Calculated properties

Formula  System  Functional  Remark  Result
(111) surface of TiN with a full NH overlayer where the next nitrogen layer would lie  surface Ti atom (bonded to 6 N, and to N of the adsorbate; 0.8 Å below the adsorbate-free surface's top heavy atom) beside adsorbed atomic N, coverage 1.08 per nm²  r²SCAN ΔSCF on r²SCAN+rVV10 geometries  its lab check passed, but had no case like this; an idealized termination; its calibration, in a metal, may not carry over; a bond of the surface opens  Ti 2p3/2 binding energy (referenced to the Fermi level, calibrated to one measured line) 454.97 eV
TiSi2(001) (Strukturbericht C54, clean surface)  surface Ti atom (bonded to H and 7 Si, and to B of the adsorbate; level with the adsorbate-free surface's top heavy atom) beside intact adsorbed BH3, coverage 0.64 per nm²  RPBE ΔSCF on r²SCAN+rVV10 geometries  its lab check passed, but had no case like this; the thin slab distorts; the surface is metastable, as it has a lower form; its calibration, in a metal, may not carry over; a bond of the surface opens  Ti 2p3/2 binding energy (referenced to the Fermi level, calibrated to one measured line) 453.89 eV
TiN(111)/orthorhombic Hf0.5Zr0.5O2/TiN(111) stack with 5.6 additional O atoms per nm²  Ti atom (bonded to 3 N at 2.08 to 2.09 Å and 2 O at 2.17 to 2.28 Å; 3.3 Å from the defect's centre; in the electrode's outer plane that the polarization points towards) at H on O's site (1.9 Å into the orthorhombic Hf0.5Zr0.5O2 from the electrode's outer plane that the polarization points towards) in a stack  LAK ΔSCF on r²SCAN geometries  atoms' shifts narrowly missed their lab check; one small model of the interface; the oxide has a head-to-head domain wall  Ti 2p3/2 BE (vs. EF, calibrated to one measured line) 454.60 eV; Ti 2p core-electron binding energy (CEBE) minus its mean inside the electrode without the defect -0.42 eV
hydroxylated anatase TiO2(001) surface (4.7 terminal OH/nm²)  surface Ti atom (bonded to 5 O, and to O of the adsorbate; 1.6 Å below the adsorbate-free surface's top heavy atom) beside intact adsorbed O3, coverage 0.78 per nm²  r²SCAN ΔSCF on r²SCAN+rVV10 geometries  the real surface's full reconstruction is left out; its calibration, in a metal, may not carry over; less sure for a transition metal in a compound  Ti 2p3/2 binding energy (referenced to the vacuum level of the adsorbate-free surface, calibrated to one measured line) 463.47 eV